First-principles data

Q: What does HSE give for a (11$\bar{2}$0)-oriented surface of SrCu$_2$Sn (space group R$\bar{3}$m, No. 166) (4.4 Å film)?
A: The calculated band gap E$_g$ is 0.40 eV.

Q: What does HSE give for a (010)-oriented surface of Cd$_2$HgTe$_3$ (space group Imm2, No. 44) (13.8 Å film)?
A: The calculated band gap E$_g$ is 1.49 eV.

Q: What does r2SCAN+SOC give for a (100)-oriented surface of Sc$_5$GeSe$_5$ (space group C2/m, No. 12) (11.4 Å film)?
A: The calculated band gap E$_g$ is 0.00 eV.

Q: What does r²SCAN give for Ti$_4$Ru$_5$Al (space group P4/mmm, No. 123)?
A: The calculated band gap E$_g$ is 0.00 eV.

Q: What does GGA-PBEsol give for Ba2Sr2Ga12Al3In (space group I4mm)?
A: The calculated band gap E$_g$ is 0.00 eV.

Task: estimate the HSE result for a (110)-oriented surface of Nb$_5$Mo$_3$ (space group P4/mmm, No. 123) (6.8 Å film).
Answer: calculated band gap E$_g$ 0.00 eV

Q: What does r2SCAN+D3(BJ) give for a sheet of Ga2SeS (space group P2/m) (2 layers)?
A: The calculated band gap E$_g$ is 2.13 eV.

Q: What does HSE06+D3 give for a 2D slab of diarsenic trioxide (space group C2, No. 5) (4 layers)?
A: The calculated band gap E$_g$ is 4.79 eV.
In the lab, bulk As2O3 (monoclinic, P21/c) shows a band gap of 4.0 eV.

Task: estimate the HSE result for a (11$\bar{2}$0)-oriented surface of CsPrS$_2$ (space group R$\bar{3}$m, No. 166) (4.2 Å film).
Answer: calculated band gap E$_g$ 3.84 eV

Q: What does sX-LDA give for the (010) surface of HPbOI (space group Pnma) (4.2 Å film)?
A: The calculated band gap E$_g$ is 3.06 eV.

Task: estimate the HSE12 result for a (100)-oriented surface of Ag$_3$PSe$_4$ (space group Pmn2$_1$, No. 31) (7.8 Å film).
Answer: calculated band gap E$_g$ 2.73 eV

Task: estimate the HISS result for a (100)-oriented surface of Mg$_3$Pt$_7$ (space group C2/m, No. 12) (20.8 Å film).
Answer: calculated band gap E$_g$ 0.00 eV